DFT results

Si(110), with one H on each top Si atom, reaction Si-H* + SiHCl3 → Si-SiHCl2* + HCl, 1.25 nm² cell by r2SCAN+rVV10 -> length of the new Si-Si bond in the product 2.36 Å
clean Si(001)-(2×1) with a single subsurface C dopant atom just under the site, reaction SiH4(g) → SiH3* + H* (dissociative adsorption) at the two atoms of one dimer (bare Si and bare Si), 2.36 nm² cell by r2SCAN+rVV10 -> length of the new Si-Si bond in the product 2.34 Å, length of the new H-Si bond in the product 1.49 Å
H/Si0.5Ge0.5(100)-(2×1) with 1 H on every dimer atom, reaction Si-H* + SiH3(NiPr2) → Si-SiH3* + HNiPr2 (ligand exchange on a hydrogen-ended surface), 1.22 nm² cell by r2SCAN+rVV10 (remark: one random arrangement of the alloy) -> length of the new Si-Si bond in the product 2.33 Å